Computed values

orthorhombic Al$_{3}$NiAu$_{2}$Zr$_{2}$Hf (space group No. 38)
functional: HSEsol
V/N: 17.1 Å3/atom

orthorhombic Al$_{2}$GaScN$_{4}$ (space group No. 65), point defect Si$_{Ga}$, substituted fraction x = 1/4
functional: r2SCAN
computed highest occupied to lowest unoccupied eigenvalue gap: 0.000 eV

monoclinic gold(I) iodide (space group No. 12), 2D slab, layer number N = 1
functional: sX-LDA
electron affinity: 3.24 eV

B8 aluminum phosphide, point defect Se$_{Al}$, substituted fraction x = 1/18
functional: r²SCAN+D4
density of electronic states g(E) within roughly 0.4 eV on either side of the Fermi level: 0.087 states/eV per atom

monoclinic VNbCaO$_{6}$ (space group No. 8)
functional: M06-HF
remark: doubtful: the cells may differ in a second way, such as a distortion that only some of them made, so their differences needn't come from the stated change
computed bandgap: 11.20 eV

Mg3VRh4 (space group R-3m), Cu substituting for Rh (next to 7 Mg, 6 Rh and 1 V), 1 in 16
functional: SevenNet-l3i5 (machine-learned potential)
energy of substitution: 0.82 eV

rhombohedral Al$_{5}$CuCo(11$\bar{2}$0) surface (space group No. 160), slab thickness = 7.0 Å
functional: optPBE-vdW
density of electronic states g(E) within roughly 0.2 eV on either side of the Fermi level: 0.542 states/eV per atom
spin polarisation near the Fermi level: -16.82 %
highest spin magnetic moment among all atomic sites: 1.247 μB

tetragonal SnCrO$_{4}$ (space group No. 119)
functional: PBEsol
density of electronic states g(E) within roughly 0.2 eV on either side of the Fermi level: 0.237 states/eV per atom
spin polarisation near the Fermi level: 99.95 %
Hill shear modulus: 44.71 GPa
E$_{Hill}$: 124.2 GPa
stiffness matrix element C11: 296.5 GPa
stiffness matrix element C12: 147.1 GPa

tetragonal ZnCd$_{3}$Mg$_{2}$Te$_{6}$ (space group No. 115), point defect V$_{Mg}^{0}$, 24 atoms per supercell
functional: HSE06
remark: doubtful: the moment doesn't fit the electron count, so bands are partly filled on this k-mesh
computed largest gap near E$_{F}$: 1.513 eV
computed highest occupied to lowest unoccupied eigenvalue gap: 0.000 eV
total spin moment per cell: 1.25 μB
highest spin magnetic moment among all atomic sites: 0.245 μB

orthorhombic Ta$_{6}$BaO$_{16}$ (space group No. 38), point defect P$_{O}$ (site 10 of 10), 3.12% P doping
functional: LDA
total spin moment per cell: 1 μB
highest spin magnetic moment among all atomic sites: 0.617 μB

monoclinic Be$_{2}$Si$_{2}$P$_{3}$As (space group No. 5), point defect Ge$_{Si}$, substituted fraction x = 1/16
functional: HSE06
computed largest gap near E$_{F}$: 1.641 eV
computed highest occupied to lowest unoccupied eigenvalue gap: 1.641 eV

tetragonal Zn$_{2}$Pd$_{12}$NbTa (space group No. 139)
functional: PET-MAD-S 1.6 (machine-learned potential)
Hill shear modulus: 74.26 GPa
E$_{Hill}$: 192.6 GPa
highest phonon frequency at q = 0 for the cell used in the calculation: 233.9 cm-1
energy of mixing ΔE$_{mix}$ (reference states: TaPd$_{6}$Zn and NbPd$_{6}$Zn, both in space group P4/mmm): 1.902 meV/atom
ν$_{H}$: 0.297
polycrystalline longitudinal sound velocity: 4.687 km s⁻¹